First-principles data

| Formula | Symmetry | System | Method | Remark | Result |
|---|---|---|---|---|---|
| Li3Ti3Ir3SnSi2 | Imm2 | +2.25% biaxial strain in the (100) plane | PET-OMAD-S (machine-learned potential) | - | lowest zone-centre optic mode frequency (negative when imaginary) 84.89 cm-1 |
| TiTaAl₂ | Cmmm | - | MS1 | - | DOS near E_F (about ±0.2 eV) 0.578 states/eV per atom; mean carrier speed at the Fermi energy 4.562 10⁵ m/s |
| cubic zinc telluride | - | +1% axial strain in the [111] direction | r2SCAN meta-GGA | - | strain energy per atom 0.735 meV per atom; uniaxial stress σ (positive in tension) 0.823 GPa |
| TiNiSb | P4/nmm | - | SevenNet-l3i5 (machine-learned potential) | without LO-TO splitting | highest-frequency Γ mode without LO–TO splitting 242 cm-1 |